Simulation summary

Na2ThP2 (P-3m1), (0001) surface plane
functional: r²SCAN+rVV10
surface energy: 0.32 J/m²